First-principles data

Formula  Space group  Case  Method  Remark  Highest phonon wavenumber at q = 0 (without LO–TO splitting) [cm⁻¹]
NbPt3  Pm-3m  on the lattice of NbRh3  PET-OMat-S (machine-learned potential)  without LO-TO splitting  202
Co4Mn3Si  I4/mmm, No. 139  -  DFT-PBEsol  without LO-TO splitting  349
HPbSeCl  C2/m, No. 12  -  r²SCAN+rVV10  without LO-TO splitting  2386
MgBa3O  Pm-3m, No. 221  +2% biaxial (001) strain at constant perpendicular cell length  DFT-r2SCAN  without LO-TO splitting  141
InAu  Pm-3m, No. 221  -  optB88-vdW  without LO-TO splitting  71
ordered MgSn2Se2.5Te0.5  P3m1, No. 156  -  MACE-MPA-0 (machine-learned potential)  without LO-TO splitting  227
TaRh5  Cmmm  -  DFT-HSE06  without LO-TO splitting  263
ordered ZnSe0.75Te0.25  Cm, No. 8  -  DFT-PBEsol  without LO-TO splitting  215